Ni3Pt4Cu (P4/mmm), uniaxial [001] strain of +3%
functional: HSE06
remark: doubtful
energy relative to the unstrained cell: 5.278 meV/atom
uniaxial stress, positive in tension: 3.947 GPa

1T-hafnium(IV) selenide (P-3m1), uniaxial [1-100] strain of +4.5%
functional: r2SCAN+D3(BJ)
remark: doubtful: two programs disagree under rev-vdW-DF2
energy relative to the unstrained cell: 17.85 meV/atom

ordered Ba0.75Sr0.25CuO2 (Cm), +3% (010) biaxial strain, out-of-plane dimension fixed
functional: optPBE-vdW
remark: doubtful
energy relative to the unstrained cell: 16.08 meV/atom

TaNb2MoC4 (Cm), [100]–[010] shear strain: +1.8%
functional: PET-OMat-S (machine-learned potential)
energy relative to the unstrained cell: 2.474 meV/atom
shear stress: 3.894 GPa

CoPtNi2Si5 (Imm2), +4.5% biaxial strain in the (001) plane, other dimensions held
functional: PET-OMat-S (machine-learned potential)
energy relative to the unstrained cell: 51.63 meV/atom
mean in-plane stress, positive in tension: 12.07 GPa

CS2 (carbon bisulfide) (Cmce), (010)-plane biaxial strain: +3%
functional: r2SCAN+D3(BJ)
energy relative to the unstrained cell: 1.153 meV/atom
mean in-plane stress, positive in tension: 0.215 GPa

ZnAl2Se4 (zinc aluminum selenide) (R-3m), +3% (0001) biaxial strain, out-of-plane dimension fixed
functional: MACE-MPA-0+D3(BJ) (machine-learned potential)
energy relative to the unstrained cell: 15.96 meV/atom
mean in-plane stress, positive in tension: 3.440 GPa

In5AlP5Sb (P3m1), ε = +2% along [1-100], all other strain components zero
functional: PBEsol
energy relative to the unstrained cell: 3.156 meV/atom
uniaxial stress, positive in tension: 2.030 GPa

Ga6AsP5 (C222), uniaxial [010] strain of +1.6%
functional: PET-OMat-S (machine-learned potential)
energy relative to the unstrained cell: 1.436 meV/atom
uniaxial stress, positive in tension: 1.391 GPa

Cd4Se3Te (Cm), +2.4% biaxial strain in the (100) plane, other dimensions held
functional: PBEsol
energy relative to the unstrained cell: 10.11 meV/atom
mean in-plane stress, positive in tension: 2.378 GPa

cubic Laves phase Au2Pb, (001)-plane biaxial strain: -1%
functional: PET-OMat-S (machine-learned potential)
energy relative to the unstrained cell: 0.338 meV/atom
mean in-plane stress, positive in tension: -0.242 GPa

In2Ga2N3As (P3m1), ε = +1.6% along [0001], all other strain components zero
functional: PET-OMAD-S (machine-learned potential)
energy relative to the unstrained cell: 2.653 meV/atom
uniaxial stress, positive in tension: 3.249 GPa

tetragonal strontium titanium oxide, (001)-plane biaxial strain: -2%
functional: MACE-MPA-0 (machine-learned potential)
energy relative to the unstrained cell: 9.515 meV/atom
mean in-plane stress, positive in tension: -6.310 GPa

HfZr2PdNi3Sb4 (Pm), (001)-plane biaxial strain: +0.8%
functional: PET-OMat-S (machine-learned potential)
energy relative to the unstrained cell: 1.094 meV/atom
mean in-plane stress, positive in tension: 1.117 GPa

ordered Ga0.25Al0.75Sb0.25As0.75 (P3m1), (0001)-plane biaxial strain: +2.4%
functional: MACE-MPA-0 (machine-learned potential)
energy relative to the unstrained cell: 11.19 meV/atom
mean in-plane stress, positive in tension: 2.863 GPa

In4Al3P5As2 (R3m), uniaxial [11-20] strain of +2%
functional: r2SCAN
energy relative to the unstrained cell: 2.996 meV/atom
uniaxial stress, positive in tension: 1.978 GPa

V2WSi6 (C222), uniaxial [001] strain of -2%
functional: r2SCAN
remark: doubtful
energy relative to the unstrained cell: 7.054 meV/atom

rock-salt tin(II) selenide, +2.25% (111) biaxial strain, out-of-plane dimension fixed
functional: PBEsol
energy relative to the unstrained cell: 9.744 meV/atom
mean in-plane stress, positive in tension: 2.557 GPa

anti-ReO3 cuprous nitride, (110)-plane biaxial strain: +0.8%
functional: PET-OMAD-S+D3(BJ) (machine-learned potential)
energy relative to the unstrained cell: 0.918 meV/atom
mean in-plane stress, positive in tension: 1.396 GPa

2H-ScCuO2 (P6_3/mmc), [1-100]–[11-20] shear strain: +2.4%
functional: r2SCAN
energy relative to the unstrained cell: 1.751 meV/atom
shear stress: 1.815 GPa

Ru4Si3Ge (R3), -1.2% uniaxial strain along [1-100]
functional: r2SCAN
energy relative to the unstrained cell: 1.755 meV/atom
uniaxial stress, positive in tension: -3.523 GPa

CsUTiTe5 (Pmma), +2.4% (001) biaxial strain, out-of-plane dimension fixed
functional: r2SCAN
remark: doubtful
energy relative to the unstrained cell: 6.344 meV/atom

Bi2O2Se (I4/mmm), +1.5% uniaxial strain along [100], other dimensions held
functional: PET-MAD-S 1.6 (machine-learned potential)
energy relative to the unstrained cell: 2.116 meV/atom
uniaxial stress, positive in tension: 2.376 GPa

C14H14N4O6 (P-1), uniaxial [010] strain of +2.4%
functional: r2SCAN+D3(BJ)
energy relative to the unstrained cell: 0.243 meV/atom
uniaxial stress, positive in tension: 0.407 GPa

Fe3Cu4 (R3), (10-10)-plane biaxial strain: +1.5%
functional: PBEsol
remark: doubtful
energy relative to the unstrained cell: 4.847 meV/atom

UNi4Al (F-43m), (001)-plane biaxial strain: +2%
functional: r2SCAN+rVV10
energy relative to the unstrained cell: 7.027 meV/atom
mean in-plane stress, positive in tension: 4.140 GPa

Ag5Cu3 (I4mm), uniaxial [100] strain of -2%
functional: EAM (force field)
energy relative to the unstrained cell: 1.174 meV/atom
uniaxial stress, positive in tension: -1.195 GPa

B19 MoRh, uniaxial [100] strain of -1.2%
functional: PET-MAD-S 1.6 (machine-learned potential)
energy relative to the unstrained cell: 2.507 meV/atom
uniaxial stress, positive in tension: -4.626 GPa

wolframite-type gallium orthotantalate, (010)-plane biaxial strain: +1%
functional: PET-OMAD-S (machine-learned potential)
energy relative to the unstrained cell: 2.263 meV/atom
mean in-plane stress, positive in tension: 3.389 GPa

inverse Heusler Mn2CoGe (F-43m), -2.25% biaxial strain in the (001) plane, other dimensions held
functional: SevenNet-0 (machine-learned potential)
energy relative to the unstrained cell: 13.60 meV/atom
mean in-plane stress, positive in tension: -8.713 GPa

Pb3SnSe3Te (Amm2), (001)-plane biaxial strain: -3%
functional: PBEsol
energy relative to the unstrained cell: 17.62 meV/atom
mean in-plane stress, positive in tension: -3.241 GPa

BaCaPb4 (Pnma), +1.5% biaxial strain in the (010) plane
functional: PET-OMat-S (machine-learned potential)
energy relative to the unstrained cell: 2.578 meV/atom
mean in-plane stress, positive in tension: 0.773 GPa